{"compound": "alpha-cristobalite SiO2 (101) surface carrying 4.9 × 10¹⁴ single silanols/cm²", "system": "band of the torsion of OH bonded to Hf (the lower in wavenumber of 2 such; one mode per cell) at the reacting site after the step O-Hf(C5H5)(NMe2)(OH)* + H2O → O-Hf(C5H5)(OH)2* + HNMe2 (earlier: HfCp(NMe2)3 binds at O-H and loses NMe2 as HNMe2, then H2O replaces the grafted group's NMe2 with OH, releasing HNMe2), lateral cell size 1.6 nm²", "method": "rev-vdW-DF2", "remark": "not checked against measurements; the product may have lower forms; less sure, as it couples to atoms that were held", "infrared band strength per cell for out-of-plane polarisation [km/mol]": 46}